DFT results

rhombohedral RbZn₂BO₃Br₂ (R32, no. 155), chlorine substituting for bromine (Cl_Br), 1 in every 8 substituted; r²SCAN; ΔE_sub -0.3 eV
ZrB₂, film with its surfaces parallel to the (10-11) planes, approx. thickness 13 Å, Hf instead of the outermost Zr; HSE; calculated energy gap 0.0 eV
hexagonal HfRh₆SiP₃ (P-6, no. 174), carbon substituting for phosphorus (C_P), 16.7% C-doped; LAK; near-Fermi-level density of states (DOS, window half-width ≈ 0.4 eV) 0.420 states/eV per atom
rhombohedral MgGa₂HfO₆ (R3, no. 146); MACE-MPA-0 (machine-learned potential); G_Hill 70.35 GPa; Hill Young's modulus E_H 183.9 GPa; elastic stiffness coefficient c11 285.8 GPa; elastic stiffness coefficient c12 133.7 GPa; elastic stiffness coefficient c13 89.34 GPa; elastic stiffness coefficient c33 244.5 GPa